W$_{4}$Ti [I4/m, tetragonal] / DFT (r2SCAN) / density of states N(E) averaged over approximately E$_{F}$ ± 0.2 eV: 0.557 states/eV per atom / polycrystalline shear modulus in the Voigt-Reuss-Hill approximation: 112.1 GPa / Young's modulus (Voigt–Reuss–Hill average): 295.0 GPa / elastic constant C$_{11}$: 416.6 GPa / elastic constant C$_{12}$: 209.1 GPa / elastic constant C$_{13}$: 172.2 GPa
WMoAs2Br2 [P3m1] / TASK / calculated band gap: 0.79 eV
Al$_{8}$W [I4/mmm, tetragonal], +1% equibiaxial strain in (001) / PET-OMat-S (machine-learned potential) / atomic volume: 16.2 Å3/atom
H$_{2}$Cd$_{2}$O$_{3}$ [P$\bar{3}$m1, trigonal] / DFT (LDA) / polycrystalline shear modulus in the Voigt-Reuss-Hill approximation: 15.07 GPa / Young's modulus (Voigt–Reuss–Hill average): 42.46 GPa / elastic constant C$_{11}$: 140.8 GPa / elastic constant C$_{12}$: 69.96 GPa / elastic constant C$_{13}$: 41.04 GPa